According to optB88-vdW//rev-vdW-DF2, the reaction Mo((CH3)3CN)2(N(CH3)2)2* → Mo((CH3)3CN)2(N(CH3)2)* + N(CH3)2* on Si-terminated tetragonal MoSi2(112) precovered with 4.8 Cl per nm² (surface cell area 1.65 nm²) (remark: the same calculation in rev-vdW-DF2 missed its lab check on clean surfaces' barriers; the surface itself rearranges; the layer rearranges into a higher form than its reference, and a lower one may exist; any barrier to entering the layer is left out) has a transition-state energy relative to the gas-phase reactant of -0.73 eV.

According to RPBE//rev-vdW-DF2, adsorbed CH₃OH → adsorbed CH₃O + adsorbed H on Ru(101̄5) bearing 2.4 Me-amd ligands per nm² (1.69 nm² cell, Me-amd: N,N'-dimethylacetamidinate) (remark: any barrier to entering the layer is left out) has a transition-state energy relative to the gas-phase reactant of 0.98 eV.